Simulation summary

Q: What does DD-PBE0 on HSE06 geometries give for a pair made of Ga substituting for Si and interstitial Cu in low quartz (SiO2) (charge +1, spin 1/2, about C1 symmetry, nucleus: Cu with 4 O at 1.85 to 2.37 Å, part of the defect and with the most spin) (remark: transition-metal guests' couplings missed their lab check; much of the isotropic part may be the PAW potential's error; the orbital term is left out, and may be large)?
A: The isotropic ⁶³Cu HFCC is -113 MHz.

Task: estimate the HSE06 result for Sn on Hf's site next to interstitial Cu in monoclinic HfO2 (P21/c) (charge +2, spin 1/2, about C1 symmetry, nucleus: Cu with 4 O at 1.90 to 1.93 Å, 1 Sn at 2.53 Å and 1 Hf at 2.56 Å, part of the defect and with the most spin) (remark: transition-metal guests' couplings missed their lab check; much of the isotropic part may be the PAW potential's error; the orbital term is left out, and may be large).
Answer: isotropic ⁶³Cu HFCC -369 MHz

Q: What does DD-PBE0 on HSE06 geometries give for a pair made of Cu substituting for Zn and Li substituting for Zn in ZnO (charge -1, spin 1/2, about Cs symmetry, nucleus: Cu with 4 O at 1.86 to 2.02 Å, part of the defect and with the most spin) (remark: transition-metal guests' couplings missed their lab check; much of the isotropic part may be the PAW potential's error; the orbital term is left out, and may be large)?
A: The isotropic ⁶³Cu HFCC is -185 MHz.